Simulation summary

Calculations on a Ga atom (bonded to 5 O at 1.83 to 2.21 Å) in amorphous InGaZnO4 (cooled at 3 K/ps) (defect-free, quenched sample 1) with r2SCAN with semicore states (remark: such values missed their lab check; a learned potential made the glass) yield a quadrupole interaction constant C_Q of the ⁷¹Ga nucleus of -14.4 MHz.
Calculations on a Ga atom (bonded to 4 O; 3.08 Å from the defect) at interstitial H (charge +1; as a hydroxyl; nearest metals Ga at 2.4 Å, Zn at 2.5 Å, Ga at 3.1 Å, In at 3.2 Å and Zn at 3.7 Å) in a-InGaZnO (In:Ga:Zn = 3:2:1) with HSE06 on r2SCAN geometries (remark: such values missed their lab check; a learned potential made the glass) yield a quadrupole interaction constant C_Q of the ⁷¹Ga nucleus of 10.2 MHz.
Calculations on a Ga atom (bonded to 4 O and 1 H; to 4 O without the defect; 1.55 Å from the defect) at an O vacancy holding two H (charge +2; as one H on metal and a hydroxyl; the missing O was bonded to 1 In and 2 Ga; nearest metals Ga at 1.6 Å, Ga at 2.0 Å, In at 2.6 Å, Ga at 3.2 Å and Ga at 3.3 Å) in a-InGaZnO (In:Ga:Zn = 1:4:1) with LAK on r2SCAN geometries (remark: such values missed their lab check; a learned potential made the glass) yield a quadrupole interaction constant C_Q of the ⁷¹Ga nucleus of 16.1 MHz.
Calculations on a Ga atom (bonded to 5 O; 3.44 Å from the defect) at interstitial H (charge -1; as H on metal; nearest metals Ga at 1.5 Å, Ga at 2.9 Å, Ga at 2.9 Å, Ga at 3.0 Å and Ga at 3.0 Å) in Ga₂O₃ in the amorphous phase with HSE06 on r2SCAN geometries (remark: such values missed their lab check; a learned potential made the glass; usually not the lowest form at this charge; includes a lasting rearrangement of the glass) yield a quadrupole interaction constant C_Q of the ⁷¹Ga nucleus of -24.7 MHz.